- HgSrO<sub>2</sub>, thin (11-20)-oriented layer, ≈12 Å thick, Hg → Cd substitution at the outermost Hg sites: DFT-r2SCAN ionisation energy 4.6 eV
- SnFe<sub>5</sub> (No. 164): DFT-r2SCAN cell parameter a 4.176 Å, c-axis lattice parameter 5.234 Å, mass per unit volume 8.360 g/cm^3, average nearest-neighbor distance 2.486 Å, shortest interatomic distance 2.432 Å
- Cd2SnO4 (Pbam), Rh substituting for Cd, 1 in 8: DFT-HSE06 (remark: doubtful) calculated widest gap in the density of states around E<sub>F</sub> 1.059 eV
- TaPt2 (Immm): PET-MAD-S 1.6 (machine-learned potential) arithmetic mean of the Voigt and Reuss shear moduli 104.8 GPa, aggregate Young's modulus Y (VRH) 271.1 GPa, ν<sub>H</sub> 0.294, v<sub>L</sub> (polycrystal) 4.239 km/s, polycrystalline shear wave velocity 2.290 km/s, θ<sub>D</sub>^el 303.1 K
- Ba2Zn2O2SeTe (P3m1): r2SCAN+D3(BJ)-ATM electron band mass 0.24 mₑ
- GaPdLa (No. 187), indium dopant on a gallium site, 1 out of 12: r2SCAN+SOC (remark: doubtful: it includes the strain energy of another functional's geometry) substitution energy E<sub>sub</sub> 0.3 eV
- NiVGe (001) surface (No. 11), film thickness 13.4 Å: PET-OMat-S (machine-learned potential) surface formation energy 2.2 J/m2
- Al<sub>5</sub>InAs<sub>6</sub> (No. 115): DFT-r2SCAN cell parameter a 4.063 Å, c-axis lattice parameter 17.24 Å
- Y<sub>2</sub>SiSe (No. 166): PET-OMat-S (machine-learned potential) V/N 25 Å³/atom
- Ti2Ni2Al (P4/mbm), (101) surface, 9.6 Å film: vdW-DF-cx DOS within ~0.2 eV of E<sub>F</sub> 0.802 states/eV per atom
- ZnPSeS<sub>2</sub>, neutral selenium antisite on the sulfur site in a sheet, cell size N<sub>atoms</sub> = 30: SCAN ionisation energy 6.0 eV
- Ti<sub>2</sub>ZrHfAs<sub>2</sub> (100) surface (No. 107), film thickness 5.6 Å: HISS DOS within ~0.2 eV of E<sub>F</sub> 0.686 states/eV per atom